Calculated properties

[GGA-PBEsol] InTe in Fm-3m, Au substituting for In, 1 in 16: D(E) averaged from about 0.4 eV below to about 0.4 eV above EF = 0.393 states/eV per atom
[HSE] ordered ScSe0.5S0.5 in P63/mmc, (11-20) surface, film thickness 5.5 Å: D(E) averaged from about 0.4 eV below to about 0.4 eV above EF = 0.333 states/eV per atom
[HSEsol+SOC] TaWGeSi3 in P4mm, Nb substituting for W, 1 in 4: D(E) averaged from about 0.4 eV below to about 0.4 eV above EF = 0.205 states/eV per atom
[GGA-PBEsol] Ru4TiGe3 in I4/mmm, substitutional Sc impurity at the Ti site (Sc_Ti), 1 in every 4 substituted: D(E) averaged from about 0.4 eV below to about 0.4 eV above EF = 0.208 states/eV per atom
[optB88-vdW] Ti2HfB4 in Immm: D(E) averaged from about 0.4 eV below to about 0.4 eV above EF = 0.387 states/eV per atom
[LDA] NiAl7 in Fm-3m, Si substituting for Al (next to 12 Al), 1 in 28: D(E) averaged from about 0.4 eV below to about 0.4 eV above EF = 0.418 states/eV per atom
[r²SCAN] Al4Ga4Fe4Sc in I4/mmm, neutral Fe antisite on the Al site (Fe_Al), 26 atoms per supercell: D(E) averaged from about 0.4 eV below to about 0.4 eV above EF = 0.453 states/eV per atom, spin polarisation in the vicinity of the Fermi level = -24.15 %, total magnetization of the cell = 18.38 Bohr magnetons, maximum site-projected spin moment = 2.741 Bohr magnetons
[r²SCAN] Ge3C4 in Cm, substitutional Si impurity at the Ge site (Si_Ge) (site 4 of 6), 1 in every 18 substituted: D(E) averaged from about 0.4 eV below to about 0.4 eV above EF = 0.153 states/eV per atom
[r2SCAN+D3(BJ)] In4ZrSc5 in P4/mmm: D(E) averaged from about 0.4 eV below to about 0.4 eV above EF = 0.774 states/eV per atom
[GGA-PBEsol] Al4CuCo in P3m1, substitutional Ga impurity at the Al site (Ga_Al) (next to 9 Al and 3 Cu), 1 in every 16 substituted: D(E) averaged from about 0.4 eV below to about 0.4 eV above EF = 0.479 states/eV per atom, spin polarisation in the vicinity of the Fermi level = -15.29 %, total magnetization of the cell = 2.261 Bohr magnetons, maximum site-projected spin moment = 0.618 Bohr magnetons
[HISS] SnIr in P-3m1, substitutional Ge impurity at the Ir site (Ge_Ir), 1 in every 18 substituted: D(E) averaged from about 0.4 eV below to about 0.4 eV above EF = 0.300 states/eV per atom
[BLYP] Ba4Sn2Bi5 in P-1, neutral O interstitial, 33-atom cell: D(E) averaged from about 0.4 eV below to about 0.4 eV above EF = 0.460 states/eV per atom
[GGA-PBEsol] HgRhF6 in R-3, Sb substituting for Hg, 1 in 4: D(E) averaged from about 0.4 eV below to about 0.4 eV above EF = 0.587 states/eV per atom, spin polarisation in the vicinity of the Fermi level = -45.09 %, total magnetization of the cell = 2.997 Bohr magnetons, maximum site-projected spin moment = 0.548 Bohr magnetons
[rVV10] TaZr2TiSe8 in C2/m, substitutional Te impurity at the Se site (Te_Se) (site 1 of 4), 1 in every 16 substituted: D(E) averaged from about 0.4 eV below to about 0.4 eV above EF = 0.408 states/eV per atom
[GGA-PBEsol] In4AgAu in P4/mmm: D(E) averaged from about 0.4 eV below to about 0.4 eV above EF = 0.336 states/eV per atom
[r²SCAN] ordered Sr0.5Ca0.5LaIn2 in R-3m, substitutional Ag impurity at the In site (Ag_In) (14-fold site), 1 in every 16 substituted: D(E) averaged from about 0.4 eV below to about 0.4 eV above EF = 0.618 states/eV per atom
[GGA-PBEsol] Si4Sn3Ge in P-43m, neutral Si-on-Ge antisite, 32-atom cell: D(E) averaged from about 0.4 eV below to about 0.4 eV above EF = 0.037 states/eV per atom
[HISS] Ir2CoNi in I4/mmm (remark: doubtful: the cells may be in different spin or electronic states, so their differences needn't come from the stated change): D(E) averaged from about 0.4 eV below to about 0.4 eV above EF = 0.536 states/eV per atom, spin polarisation in the vicinity of the Fermi level = 0.52 %
[GGA-PBEsol] CoP2O7 in C2: D(E) averaged from about 0.4 eV below to about 0.4 eV above EF = 0.386 states/eV per atom, spin polarisation in the vicinity of the Fermi level = -56.82 %, maximum site-projected spin moment = 0.619 Bohr magnetons
[r2SCAN+D3(BJ)] In3Ir2TiZr2 in Amm2: D(E) averaged from about 0.4 eV below to about 0.4 eV above EF = 0.393 states/eV per atom
[r²SCAN] ScNbSi in P4/nmm: D(E) averaged from about 0.4 eV below to about 0.4 eV above EF = 0.725 states/eV per atom
[r²SCAN] Ga3ZnRh4La2 in P-4m2: D(E) averaged from about 0.4 eV below to about 0.4 eV above EF = 0.461 states/eV per atom
[r²SCAN] Bi2La7SbN2 in I4/mmm: D(E) averaged from about 0.4 eV below to about 0.4 eV above EF = 0.733 states/eV per atom
[vdW-DF3-opt1] Ti6C5 in C2/m: D(E) averaged from about 0.4 eV below to about 0.4 eV above EF = 0.317 states/eV per atom